DFT results

We ran PET-OMat-S (machine-learned potential) on AlNi2Cu3 (P6/mmm) and found that its compression modulus is 144 GPa.

We ran optB86b-vdW on Si1 V1 W1 (I4mm, no. 107) and found that its average volume per atom is 14 Å³/atom.

We ran PET-OMAD-S+D3(BJ) (machine-learned potential) on BiTe2 (C2/m) and found that its average volume per atom is 30 Å³/atom.

We ran PET-OMat-S (machine-learned potential) on CdHgZn3S3Te2 (Cm) and found that its shear modulus (VRH average) is 21.22 GPa, its Hill-averaged Young's modulus is 55.70 GPa, its Γ-point frequency of the computational cell's topmost phonon branch is 293.3 1/cm, its Cd₂Zn₃S₃Te₂–Hg₂Zn₃S₃Te₂ mixing energy (Cm endmembers as reference) is 1.004 meV/atom, its ν_VRH is 0.312 and its longitudinal sound velocity vl (polycrystalline) is 3.762 km/s.

When Au2 Ga1 Hf1 (P4/mmm, no. 123) is calculated with SevenNet-l3i5 (machine-learned potential) (remark: doubtful: it relaxed to a cell whose proportions differ from the given one's by over 8%), the ΔEf is -0.4 eV per atom.

When Co2AlSi (P4/mmm) is calculated with DFT-HSE06, the density of states within about 0.4 eV of the Fermi energy is 0.192 states/eV per atom, the spin polarization near the Fermi level is 26.19 %, the Γ-point frequency of the computational cell's topmost phonon branch is 422.2 1/cm, the largest local spin magnetic moment μ_spin is 0.907 Bohr magnetons and the CoSi–CoAl mixing energy (Pm3̄m endmembers as reference) is -104.9 meV/atom.

We ran DFT-PBEsol on Ag2 O6 Te1 Zn2 (C2/m, no. 12) (external pressure of 8 GPa) and found that its theoretical electronic band gap is 0.6 eV.

We ran PET-MAD-S 1.6 (machine-learned potential) on ordered Sn₀.₇₅Si₀.₂₅ (P4̄m2, no. 115) and found that its average volume per atom is 31 Å³/atom.